Calculated properties

With sX-LDA, we obtain for HfWN₂ in P-6 (ε_biax = +1.6% in the (10-10) plane, all other strains zero) a DOS near EF (about ±0.4 eV) of 0.149 states/eV per atom. Calculations on BaSrAg₂PSb in Imm2 (same cell size and shape as BaSrAg₂AsSb) with PBEsol yield a DOS near EF (about ±0.4 eV) of 0.161 states/eV per atom.